At the r²SCAN+rVV10 level, a polar o-phase (Pca21) ZrO2 (101) film with 8 layers of metal ions and vacuum on both sides (polar axis c, with 1 HF taken up on each face per 37 Å² cell) (remark: not checked against measurements) shows an E_rel of the parent crystal (reference: bulk monoclinic P21/c) of 34.8 meV per cation.